Calculated properties

crystal & case & functional & remark & log10(net TOF / s⁻¹) at 150 °C, without competing reactions & log10(net TOF / s⁻¹) at 250 °C, without competing reactions & log10(net TOF / s⁻¹) at 350 °C, without competing reactions \\
\hline
amorphous SiO₂ with 4.1×10¹⁴ OH/cm² & reaction O-H* + HfCl4 → O-HfCl3* + HCl at a full inhibitor layer of bis(dimethylamino)dimethylsilane (bound by SiMe2(NMe2)2 + H* → SiC4H12N* + C2H7N; 2.1 per nm²), less one molecule per cell,, 1.45 nm² supercell, gas pressure 10 Pa & transition-state theory on HSE06-D3(BJ)//r2SCAN+rVV10 & not checked against measurements; an unconfirmed saddle; one patch of a glass that a learned potential made; the reference layer relaxed to a lower form; the slab has a lower form; with estimated vibrations & 4.0 & 3.7 & 3.1 \\